Computed values

Crystal  Symmetry  System  Theory  Remark  Result
Mg5S4Te  R-3m  -  DFT (PBEsol)  -  density of electronic states g(E) within roughly 0.4 eV on either side of the Fermi level 0.035 states/eV per atom
delta-AuSn  P6_3/mmc  Bi_Sn, on 1 of 16 sublattice sites  TPSS  doubtful  density of electronic states g(E) within roughly 0.4 eV on either side of the Fermi level 0.344 states/eV per atom
K2PbSiTe4  C2/m  Al_Si, 25% Al doping  DFT (PBE)  -  density of electronic states g(E) within roughly 0.4 eV on either side of the Fermi level 0.476 states/eV per atom
Pt4SSe3Te4  P3m1  As_Te (site 2 of 4), 25% As doping  DFT-LDA  -  density of electronic states g(E) within roughly 0.4 eV on either side of the Fermi level 0.345 states/eV per atom
LiC6  P6/mmm  -  DFT (PBEsol)  -  density of electronic states g(E) within roughly 0.4 eV on either side of the Fermi level 0.155 states/eV per atom
GaAlNAs  R3m  V_Al×, periodic cell with 28 atoms  DFT (PBE)  -  density of electronic states g(E) within roughly 0.4 eV on either side of the Fermi level 0.148 states/eV per atom
sudburyite (palladium antimonide)  P6_3/mmc  Pb_Sb, on 1 of 16 sublattice sites  DFT (PBE)  -  density of electronic states g(E) within roughly 0.4 eV on either side of the Fermi level 0.434 states/eV per atom
LaB6  Pm-3m  Ca substituting for La, 1 in 4  r2SCAN meta-GGA  -  density of electronic states g(E) within roughly 0.4 eV on either side of the Fermi level 0.115 states/eV per atom
GeSSe  P-3m1  -  vdW-DF-cx  -  density of electronic states g(E) within roughly 0.4 eV on either side of the Fermi level 0.176 states/eV per atom
MoAl5  P-1  Ge_Al (next to 9 Al and 3 Mo), on 1 of 30 sublattice sites  r2SCAN meta-GGA  -  density of electronic states g(E) within roughly 0.4 eV on either side of the Fermi level 0.262 states/eV per atom
NaAsH6  R-3m  -  DFT (PBE)  -  density of electronic states g(E) within roughly 0.4 eV on either side of the Fermi level 0.060 states/eV per atom
CaCl2-type vanadium dioxide  Pnnm  Vac_V×, periodic cell with 24 atoms  vdW-DF2  -  density of electronic states g(E) within roughly 0.4 eV on either side of the Fermi level 0.290 states/eV per atom; degree of spin polarisation around E_F 70.09 %; net spin magnetic moment per cell 2.957 Bohr magnetons; largest local spin magnetic moment μ_spin 0.945 Bohr magnetons
RuO2  P42/mnm  -  DFT (PBE)  -  density of electronic states g(E) within roughly 0.4 eV on either side of the Fermi level 0.616 states/eV per atom
FeSe (iron selenide)  -  P_Se in a sheet, 25% P doping  DFT (PBE)  doubtful  density of electronic states g(E) within roughly 0.4 eV on either side of the Fermi level 0.872 states/eV per atom
AlB2-type tantalum diboride  -  H_i×, periodic cell with 24 atoms  r2SCAN meta-GGA  -  density of electronic states g(E) within roughly 0.4 eV on either side of the Fermi level 0.297 states/eV per atom
TaWS4  -  Nb_Ta in a sheet, on 1 of 6 sublattice sites  DFT (PBEsol)  -  density of electronic states g(E) within roughly 0.4 eV on either side of the Fermi level 0.410 states/eV per atom